Computed values

Si(100)-(2×1):F with one F on each dimer atom, etch step F2(g) → F (on a further Si) + F (on its neighbour Ge and a further Si), with the surface's Ge-Si parted (the first reaction of F2 near the Si-Ge back bond of (*Ge)2SiF2; once the site has reacted with 1 F2; Ge in place of two of the site's Si neighbours), in-plane supercell area: 1.18 nm2 / RPBE//r²SCAN+rVV10 (remark: not checked against measurements) / adsorption energy of the unreacted molecule (negative = exothermic) 0.16 eV / ΔE from the separated reactants to the product -4.72 eV
α-cristobalite SiO2(101), θ(F) = 4.9 nm⁻², ligand transfer F* + BCl3 → Cl* + BFCl2, which hands Cl to a top Si atom (originally bonded to 3 O and 1 F), in-plane supercell area: 1.63 nm2 / ωB97M-V//r²SCAN+rVV10 with a CCSD(T) cluster correction (remark: not checked against measurements) / adsorption energy of the unreacted molecule (negative = exothermic) -0.33 eV / net reaction energy including product desorption, relative to the separated reactants -0.04 eV / reaction energy from the separated reactants to the adsorbed products, before desorption -0.35 eV / E_des(product) 0.32 eV